PBEsol gives Zr<sub>5</sub>O<sub>8</sub> in R-3m a density of states within about 0.4 eV of the Fermi level of 0.235 states/eV per atom.

PET-OMAD-S (machine-learned potential) gives ordered Cu2SiSe0.5S0.5Te2 in Cm a bulk modulus of 64 GPa.

r2SCAN gives TaCo<sub>2</sub>B in P2<sub>1</sub>/c a theoretical band gap of 0.0 eV.

SevenNet-0 (machine-learned potential) predicts that ZrSiO<sub>4</sub> in Pmmm has a formation energy of -2.7 eV per atom. As measured, ZrSiO4 (phase not stated) has a formation enthalpy of -2033.4 kJ/mol, or -3.5125 eV/atom (298 K).

r2SCAN gives Sc3Y2Ga2N7 in R3m (at 3 GPa) a theoretical band gap of 0.8 eV.

HSE06 gives Pb<sub>5</sub>Ge<sub>4</sub>Si<sub>7</sub> in Pm (under +5.4% shear between [010] and [001]) a density of states within about 0.4 eV of the Fermi level of 0.171 states/eV per atom.

PBEsol predicts that Ta<sub>3</sub>Ni<sub>4</sub> in I4/mmm has a density of states within about 0.2 eV of the Fermi level of 0.513 states/eV per atom.

DD-RSH-CAM gives MgCdSeTe in R3m a theoretical band gap of 2.1 eV.

rev-vdW-DF2 gives Mo<sub>2</sub>SnSe<sub>6</sub> in Cm a formation energy of -0.4 eV per atom.

PBEsol gives Hg<sub>2</sub>ZnTe<sub>3</sub> in P-3m1 (remark: doubtful) a density of states within about 0.2 eV of the Fermi level of 0.481 states/eV per atom.

HSE06 gives YScO<sub>4</sub> in Cm (+0.5% isotropic strain within the (001) plane) a lattice constant a of 6.725 Å, a lattice constant b of 3.561 Å, a lattice constant c of 5.919 Å, a density of 4.660 g/cm³, a mean distance to the nearest neighbour of 1.916 Å and a shortest distance from O to its first shell of neighbours of 1.446 Å.

PBEsol+DMFT predicts that CrWB<sub>8</sub> in Pmn2<sub>1</sub> (at 8 gigapascals) has a largest lasting moment of a d shell in the paramagnet of 0.109 μB, a largest instantaneous moment of a d shell of 1.782 μB and a mass enhancement of the quasiparticles of 1.065.

TASK gives Ga<sub>3</sub>B<sub>3</sub>As<sub>4</sub>P<sub>2</sub> in P3m1 a theoretical smallest direct gap of 0.564 eV.

LDA predicts that HgCu<sub>2</sub>SbS<sub>4</sub> in I-42m has a density of states within about 0.2 eV of the Fermi level of 0.409 states/eV per atom.

r2SCAN predicts that La9Ni2Sn3 in P-3m1 has a formation energy of -0.5 eV per atom.

r2SCAN+D4 predicts that Li6UO6 in R-3m (+3% biaxial strain in the (0001) plane) has a theoretical smallest direct gap of 2.363 eV.

WC predicts that CaHfCl<sub>6</sub> in R-3 has a theoretical band gap of 4.0 eV.

TASK gives SnO in Pmn2<sub>1</sub> a hole mass (harmonic mean over directions) of 0.736 m_e.

TASK predicts that SnZnSSe in P3m1 (+3% isotropic strain within the (0001) plane) (remark: doubtful) has an electron effective mass of 0.21 electron masses.

r2SCAN gives U<sub>3</sub>Si in Pm-3m a lattice constant a of 4.241 Å, a density of 16.16 g/cm³, a mean distance to the nearest neighbour of 2.999 Å and a shortest distance from U to another atom of 2.999 Å. Experimentally, U3Si (Pm-3m) has a = 4.346 Å (δ', Cu3Au type, phase stable above 765 C). Experimentally, U3Si (ε, body-centred tetragonal, I4/mcm) has a density of 15.58 g/cm³ (theoretical density).

vdW-DF-cx gives ZnN<sub>3</sub> in P2<sub>1</sub>/c a formation energy of 0.3 eV per atom.

PBEsol gives Ca<sub>2</sub>CrO<sub>4</sub> in I4/mmm a formation energy of -2.7 eV per atom.

HISS predicts that Pt<sub>2</sub>NiSi<sub>3</sub> in R3m (-1% isotropic strain within the (11-20) plane) has a theoretical band gap of 0.0 eV.

PET-OMat-S (machine-learned potential) gives V<sub>2</sub>FeCo<sub>3</sub> in C2 a volume of 12 Å³ per atom.

PET-OMat-S (machine-learned potential) gives Sn<sub>2</sub>Ge<sub>6</sub>Se<sub>6</sub>TeS in Imm2 a formation energy of -0.2 eV per atom.

HSEsol gives AgAlSiO4 in I-4 a theoretical band gap of 3.9 eV.

PBEsol gives Sc<sub>3</sub>Au<sub>2</sub>Zn<sub>2</sub>Ge<sub>2</sub> in Cm an elastic Debye temperature of 302.7 K.

B1WC gives KO in Cmce (-0.75% [100] uniaxial strain) a theoretical smallest direct gap of 3.942 eV.

PET-MAD-S 1.6 (machine-learned potential) gives Rb2Li4Ac2BiSb3 in Cm a volume of 32 Å³ per atom.

TASK gives BaSrSn<sub>2</sub>Se<sub>4</sub> in P2/m an electron effective mass of 0.29 electron masses.

PBEsol predicts that Ru<sub>4</sub>PtCu<sub>3</sub>Al<sub>8</sub> in Amm2 has a volume of 13 Å³ per atom.

SG4 predicts that Ta<sub>3</sub>W<sub>3</sub>Ti<sub>2</sub> in Immm (at 16 gigapascals) has a theoretical band gap of 0.0 eV.